crystal, symmetry, method, result
Al1 Sc1 Y2, Imm2, r2SCAN, electric field gradient Vzz at Sc 3.25 ×10²¹ V/m²; (Vxx − Vyy)/Vzz at the Sc site 0.02; magnitude of CQ(Sc) 17.3 MHz; highest pure quadrupole resonance frequency of scandium 3.71 MHz; electric field gradient Vzz at Al 0.39 ×10²¹ V/m²; (Vxx − Vyy)/Vzz at the Al site 0.80
Ba3 Na1 O6 Ru1, R-3c, r²SCAN with spin–orbit coupling, magnetocrystalline anisotropy constant -0.13 MJ/m³; MAE -0.14 meV per magnetic atom
TiNb2Sn, Ama2, r2SCAN, calculated band gap with SOC 0.00 eV
Cs2 Nb1 Ni1 S4, Fddd, r²SCAN+rVV10 shifted to the HSE06 gap, real part of the refractive index for E ∥ a at 589 nm 2.39; refractive index along the b axis at 589 nm 2.09; refractive index n in the crystallographic c direction at λ = 589 nm 2.04